- (1 1 0) Pt4V surface (I4/m, #87), 13.0 Å film: HSE06 DOS within ~0.2 eV of EF 0.832 states/eV per atom
- (1 1 0) Au5Ta surface (C2/m, #12), 8.3 Å film: HSE06 workfunction 5.0 eV
- (1 1 0) Ga4NiTi5 surface (P4/mmm, #123), 3.9 Å film: r²SCAN surface energy per unit area 1.5 J m-2
- (1 0 0) GeSiC surface (I-4m2, #119), 5.0 Å film: PBEsol surface energy per unit area 1.5 J m-2
- A15 V3Si: optB88-vdW DOS within ~0.4 eV of EF 1.289 states/eV per atom
- Au3RbSi (R3m, #160): HSEsol computed band gap 0.2 eV
- Mo11V, (001)-oriented film, about 13 Å thick ({110} on the underlying cubic axes), with W for the outermost Mo: r²SCAN (remark: doubtful) DOS within ~0.2 eV of EF 0.664 states/eV per atom
- NiPd3Si4 (Pm, #6): r2SCAN+SOC DOS within ~0.4 eV of EF 0.279 states/eV per atom